{"formula": "gas-phase dissociative ionization e⁻ + SiH3(nBu) → SiH3⁺ + nBu + 2 e⁻", "xc": "CCSD(T)//ωB97X-D3(BJ)", "remark": "not checked against measurements", "thermochemical onset at 0 K [eV]": 11.71}
{"formula": "the gas-phase dissociative electron attachment e⁻ + nPrNH2 → CH3CH2CH2NH + H⁻", "case": "parent molecule: propylamine", "xc": "B2GP-PLYP-D3(BJ)//ωB97X-D3(BJ)", "remark": "not checked against measurements", "thermochemical onset at 0 K [eV]": 3.60}
{"formula": "dissociative electron attachment to gas-phase CHF2O yielding HCOF⁻ + F", "case": "parent molecule: difluoromethoxy radical", "xc": "ωB97M-V//ωB97X-D3(BJ)", "remark": "not checked against measurements", "thermochemical onset at 0 K [eV]": 1.77}
{"formula": "gas-phase dissociative ionization e⁻ + BMe2(OiPr) → BMe2 + OiPr⁺ (rearranged) + 2 e⁻", "xc": "r²SCAN-D4//ωB97X-D3(BJ)", "remark": "not checked against measurements", "thermochemical onset at 0 K [eV]": 11.23}
{"formula": "ion-pair production in the gas phase (e + NbBr5 → NbBr4⁺ + Br⁻ + e)", "xc": "ωB97M-V//ωB97X-D3(BJ)", "remark": "not checked against measurements", "thermochemical onset at 0 K [eV]": 6.33}
{"formula": "gas-phase ion-pair formation e⁻ + HfBr(NMe2) → Hf(NMe2)⁺ + Br⁻ + e⁻", "xc": "PBE0-D3(BJ)//ωB97X-D3(BJ)", "remark": "not checked against measurements; the spin-orbit correction may lower a closed shell slightly too much", "thermochemical onset at 0 K [eV]": 7.19}
{"formula": "electron-impact dissociative attachment of InBrI gas forming InI and Br⁻", "xc": "ωB97M-V//ωB97X-D3(BJ)", "remark": "not checked against measurements", "thermochemical onset at 0 K [eV]": -1.74}
{"formula": "gas-phase dissociative electron attachment e⁻ + W(NtBu) → W⁻ + NtBu", "xc": "CCSD(T)//ωB97X-D3(BJ)", "remark": "not checked against measurements; some of this molecule's thresholds have a large triples correction", "thermochemical onset at 0 K [eV]": 4.47}
{"formula": "gas-phase DEA reaction e⁻ + RuF → Ru + F⁻", "xc": "r²SCAN-D4//ωB97X-D3(BJ)", "remark": "not checked against measurements; includes a large, rough spin-orbit shift; an atom's spin-orbit lowering may be too small", "thermochemical onset at 0 K [eV]": 1.09}
{"formula": "gas-phase dissociative electron attachment e⁻ + GeMe(NH2) → Ge(NH2) + CH3⁻", "xc": "r²SCAN-D4//ωB97X-D3(BJ)", "remark": "not checked against measurements", "thermochemical onset at 0 K [eV]": 2.67}
{"formula": "electron-impact dissociative attachment of CoCl2(C2H4) gas forming CoCl(C2H4) and Cl⁻", "xc": "r²SCAN-D4//ωB97X-D3(BJ)", "remark": "not checked against measurements", "thermochemical onset at 0 K [eV]": -0.73}
{"formula": "O⁺ fragment ion production via e⁻ + WOF4 → WF4 + O⁺ + 2e⁻ in the gas phase", "xc": "ωB97M-V//ωB97X-D3(BJ)", "remark": "not checked against measurements", "thermochemical onset at 0 K [eV]": 20.66}
{"formula": "the gas-phase dissociative ionization e⁻ + ReO3F → ReO2F + O⁺ + 2 e⁻", "xc": "ωB97M-V//ωB97X-D3(BJ)", "remark": "not checked against measurements", "thermochemical onset at 0 K [eV]": 19.44}
{"formula": "gas-phase dissociative ionization e⁻ + BCl2(OEt) → BCl(OEt)⁺ + Cl + 2 e⁻", "xc": "PBE0-D3(BJ)//ωB97X-D3(BJ)", "remark": "not checked against measurements", "thermochemical onset at 0 K [eV]": 11.57}
{"formula": "NH2⁻ + HfCl2 fragmentation channel in DEA to gaseous HfCl2(NH2)", "xc": "ωB97M-V//ωB97X-D3(BJ)", "remark": "not checked against measurements", "thermochemical onset at 0 K [eV]": 3.75}
{"formula": "gas-phase dissociative electron attachment e⁻ + SnMe(NH2)3 → Sn(NH2)3⁻ + CH3", "xc": "r²SCAN-D4//ωB97X-D3(BJ)", "remark": "not checked against measurements", "thermochemical onset at 0 K [eV]": 0.57}